SevenNet-0 (machine-learned potential) predicts that In2GaAs3 (P3m1, #156) has a V/N of 27.7 Å³/atom.
PBE gives PtIrAlAs (Pmn21, #31) a V/N of 16.2 Å³/atom.